First-principles data

crystal, system, method, remark, result
gas-phase protolysis Al(CH3CH(CH3)O)(CH3)2 + HCl → Al(CH3CH(CH3)O)(CH3)Cl + CH4, -, CCSD(T)//ωB97X-D3(BJ), the same calculation in ωB97M-V missed its lab check on activation energies, singlet TS enthalpy relative to isolated reactants (T = 298 K) 12.8 kJ mol⁻¹
the gas-phase dissociative electron attachment e⁻ + InF3 → InF2⁻ + F, -, B2GP-PLYP-D3(BJ)//ωB97X-D3(BJ), not checked against measurements, thermochemical reaction threshold ΔE(0 K) 1.09 eV
adsorbate-free Mo (110) facet, "Se atom (bonded to 4 Mo of the surface) of reacted H2Se (split into Se (on Mo) and 2 × H (on Mo)), areal coverage of 0.89 per square nanometer", r²SCAN ΔSCF on r²SCAN+rVV10 geometries, not checked against measurements; other products may be lower, "work-function-corrected Se 3d5/2 binding energy shift vs. Se with 2 bonded H neighbours in H2Se vapour (Φ of the adsorbate-free surface added) -3.73 eV; initial-state Se 3d5/2 CLS vs Se bonded to 2 H in H2Se(g), after adding Φ of the adsorbate-free surface 0.41 eV; screening contribution ΔE_scr to the Se 3d5/2 XPS shift from Se with 2 H nearest neighbours in H2Se vapour, after adding the surface's pre-adsorption work function -4.14 eV"
amorphous indium gallium zinc oxide with an atomic ratio of In:Ga:Zn = 2:1:1, "O atom (bonded to 2 In and 1 Ga; 3.49 Å from the defect) at interstitial H (charge -1; as H on metal; nearest metals In at 1.7 Å, Zn at 2.3 Å, Ga at 3.0 Å, In at 3.4 Å and In at 3.4 Å)", HSE06 on r²SCAN geometries, such values missed their lab check; a learned potential made the glass; usually not the lowest form at this charge, C_Q (e²qQ/h) of ¹⁷O 5.06 MHz
Au cluster with 2 atoms on Ag(111), most favorable lying-down configuration, r²SCAN+rVV10, -, "minimum intra-cluster Au-Au bond length 2.77 Å; d_min to surface Ag 2.71 Å; cluster charge by Bader (QTAIM) partitioning -0.52 e; total Hirshfeld spin moment of the cluster 0.0 μB; E_adh (vs. isolated cluster at its as-adsorbed geometry, positive if bound) 4.23 eV"
the reaction Al(CH3CH(CH2)CH3)F2* → AlF2* + CH3CH(CH2)CH3* on Al-terminated RuAl(100), -, optB88-vdW//rev-vdW-DF2, the same calculation in rev-vdW-DF2 missed its lab check, activation energy from the adsorbed reactant 1.09 eV; apparent activation energy relative to the gas-phase reactant -1.60 eV
cesium–tungsten neutral-atom pair in isolation, minimum-energy electronic state among those found, scalar-relativistic r²SCAN, -, gap from the lowest to the next electron configuration found with the atoms 1.5 Å apart 0.50 eV; gap from the lowest to the next electron configuration found with the atoms 1.6 Å apart 0.21 eV; gap from the lowest to the next electron configuration found with the atoms 1.8 Å apart 0.30 eV; gap from the lowest to the next electron configuration found with the atoms 2 Å apart 0.20 eV; gap from the lowest to the next electron configuration found with the atoms 2.2 Å apart 0.64 eV; gap from the lowest to the next electron configuration found with the atoms 2.4 Å apart 0.76 eV
CH3CH(CH2)NC(CH3)O* + O* -> CH3CH(CH)NC(CH3)O* + OH* on Co (0001), -, rev-vdW-DF2, not checked against measurements, ΔE_rxn (species adsorbed separately) 0.19 eV
unmodified WO3(001) in the monoclinic phase, "ordered monolayer of the sulfonic acid C8H18O3S (R-SO3H → RSO3* + H*, R = octyl, H* on a surface anion), 1-molecule cell, 1.84 molecules/nm²", optB88-vdW on rev-vdW-DF2 geometries, "this kind of calculation missed its lab check; such changes were mostly too negative; protons moved, so the layer isn't quite the equation's product", "work function shift ΔΦ on coating (vacuum-level step, excluding band bending) -0.75 eV"
a free-standing (100) film of 6 cation layers cut from monoclinic (P21/c) HfO2, with 2 × (O added as a peroxide) on each face per 27 Å² cell, PBEsol on r²SCAN+rVV10 geometries, not checked against measurements, "specific surface energy (mean of both faces, relative to the crystal and free O2 at 0 K) 2.02 J m⁻²; excess energy over the bulk monoclinic (P21/c) polymorph and free O2 molecules at 0 K 571.9 meV per cation; oxygen adsorption energy E_ads per adatom in the peroxo configuration, with respect to the clean film and O2 (exothermic if negative) 0.175 eV; magnitude of the vacuum-level offset between the two faces 0.01 eV"
4H-silicon carbide, "interstitial titanium (Ti_i), 4H polytype, charge +2, spin 1, about C3v symmetry, nucleus: C with 4 Si at 1.88 to 1.89 Å, 4.81 Å from the atom with the most spin, mean of 6 alike", r²SCAN on HSE06 geometries, -, net spin within the atom's Voronoi cell 0.005 electrons
β-Si3N4(0001) with 6.0 NH2 and 6.0 NH per nm², "C atom (in C10H24N3W; bonded to N and 3 C; one of 2 alike) of the adsorbed product of the step N-H* + W(NtBu)2(NMe2)2 → N-W(NtBu)2(NMe2)* + HNMe2, coverage 0.67 per nm²", r²SCAN ΔSCF on r²SCAN+rVV10 geometries, "its lab check passed, but had no case like this; the product may have lower forms", "C 1s core ionization energy (relative to the vacuum level of the surface with no adsorbate, calibrated using one experimental peak) 290.13 eV"